1. bare Rh(111), surface Rh atom (bonded to 9 Rh, and to N of the adsorbate; 0.1 Å above the adsorbate-free surface's top heavy atom; one of 3 alike) beside adsorbed atomic N, coverage 1.01 per nm²: r2SCAN on r2SCAN+rVV10 geometries atoms-in-molecules (AIM) charge on Rh in the ground state 0.19 e, net Bader charge of the core-ionized rhodium atom, core-hole charge included 0.05 e